formula	case	method	remark	result
Si-doped polar orthorhombic ZrO₂ (Pca2₁) with Si on 6.25% of cation sites	(001)-oriented film at -1% biaxial strain, single Zr₃₀Si₂O₆₄ special quasirandom structure	r²SCAN+rVV10	-	effective coordination number of Si 4.9; mean bond length of Si 1.734 Å; effective coordination number of Zr 6.5; mean bond length of Zr 2.127 Å; effective coordination number of O 3.1; mean bond length of O 2.079 Å
vacant O site in amorphous In–Ga–Zn oxide (In:Ga:Zn = 2:3:1)	mean for O sites in Ga1Zn2 coordination	r²SCAN	a learned potential made the glass; not checked against measurements	energy relative to the average O site (charge +2) 0.04 eV
InAs (F-43m) with Sn on 6.25% of the In sites (1.1×10²¹ cm⁻³)	periodic array of neutral dopants, at the undoped r2SCAN+rVV10 lattice, no spin-orbit coupling	TASK on r²SCAN geometries	not checked against measurements	dopant scattering potential for electrons (rms matrix element times cell volume, between states 1.03 Å⁻¹ apart and 1.19 eV from the band edge) 100 eV Å³
substitutional P atom in the top layer of Cu(100)	-	BEEF-vdW on rescaled rev-vdW-DF2 geometries	the same calculation in rev-vdW-DF2 missed its lab check on pure metals	substitution energy (P taken from gaseous PH3 minus 3/2 H2, Cu returned to solid Cu) -0.61 eV; segregation energy (from the like site 5.4 Å deep, negative if this site is favored) -0.61 eV
amorphous mixed oxide of indium, gallium and zinc in the atomic proportions 3:2:1	O atom (bonded to 3 In; 3.13 Å from the defect) at an O vacancy holding one H (charge -1; as H on metal; the missing O was bonded to 2 In, 1 Ga and 1 Zn; nearest metals Ga at 2.1 Å, In at 2.1 Å, Zn at 2.4 Å, In at 2.5 Å and In at 3.6 Å)	r²SCAN	not checked against measurements; a learned potential made the glass; metals trap two of the electrons, and in HSE06 such forms are almost never as stable as charge +1; includes a lasting rearrangement of the glass; without the cell's charged background, about 0.2 eV higher per unit of positive charge; with the core hole its sign may differ	initial-state O 1s binding-energy shift (relative to its element's mean in the defect-free film) -0.74 eV; initial-state O 1s binding-energy shift (relative to the same atom without the defect) -0.22 eV
gas-phase reaction Te(SiMe3)2 + NH3 → Te(SiMe3)(NH2) + SiHMe3	-	ωB97M(2)//PBE0-D3(BJ)	not checked against measurements; the barrier from the reactants' complex may be much higher	activation enthalpy at 298 K (one step, from separated reactants) 320.9 kJ/mol
amorphous In-Ga-Zn oxide (In:Ga:Zn = 1:2:1)	O atom (bonded to 1 In and 2 Ga; to 1 In, 2 Ga and 1 Zn without the defect; 3.79 Å from the defect) at an O vacancy (charge 0; the missing O was bonded to 1 In and 2 Ga; nearest metals In at 1.6 Å, Ga at 1.7 Å, Ga at 2.9 Å, In at 3.1 Å and Zn at 3.4 Å)	r²SCAN	not checked against measurements; a learned potential made the glass; includes a lasting rearrangement of the glass; with the core hole its sign may differ	initial-state O 1s binding-energy shift (relative to its element's mean in the defect-free film) -0.32 eV; initial-state O 1s binding-energy shift (relative to the same atom without the defect) -0.22 eV
dried a-SiO₂ substrate with strained Si exposed at the surface and free OH at 1.4 groups/nm²	reaction O-H* + HfCl4 → O-HfCl3* + HCl at a full inhibitor layer of aniline (bound by aniline → C6H6N* + H*; 1.4 per nm²), less one molecule per cell,, surface cell area 1.45 nm², p = 10 Pa	transition-state theory on r²SCAN+rVV10	not checked against measurements; one patch of a glass that a learned potential made; the slab has a lower form; with estimated vibrations	log10 of the net rate per site in s⁻¹, ignoring competing reactions (150 °C) -2.0; log10 of the net rate per site in s⁻¹, ignoring competing reactions (250 °C) 0.5; log10 of the net rate per site in s⁻¹, ignoring competing reactions (350 °C) 0.6
a-HfO₂ with an OH site density of 6.7 sites/nm²	methoxo(methyl)bis(methylcyclopentadienyl)hafnium adsorbed on a full inhibitor layer of butanethiol (bound by BuSH + OH* → C4H9S* + H2O; 3.3 per nm²), surface cell area 1.19 nm²	transition-state theory on rev-vdW-DF2//r²SCAN+rVV10	not checked against measurements; one patch of a glass that a learned potential made; with estimated vibrations	Arrhenius activation energy of molecular desorption (250 °C) 0.81 eV; log10 of the rate constant of molecular desorption in s⁻¹ (150 °C) 9.1; log10 of the rate constant of molecular desorption in s⁻¹ (250 °C) 11.0; log10 of the rate constant of molecular desorption in s⁻¹ (350 °C) 12.2
electron-impact ion-pair formation from gas-phase IrOF₃ giving IrOF₂⁺ and F⁻	-	r²SCAN-D4//ωB97X-D3(BJ)	not checked against measurements	thermochemical threshold energy at 0 K 10.23 eV
Si	substitutional sulfur dopant neighboring a substitutional antimony dopant, charge +1, atom: S with 3 Si at 2.29 Å, part of the defect	r²SCAN ΔSCF	such values missed their lab check, which had only other elements; one k-point can split like atoms by about 0.3 eV	initial-state part of the S 2p shift (relative to S on Si's site at charge 0) -0.15 eV
hafnium-alloyed rutile TiO₂ containing 3 Hf in place of Ti per 8 formula units	one quasi-random cell, stress-free, space group Imm2	r²SCAN+rVV10	not checked against measurements	share of O in the valence band edge 0.99; share of Ti in the conduction band edge 0.88; share of Hf in the conduction band edge 0.07; share of O in the conduction band edge 0.05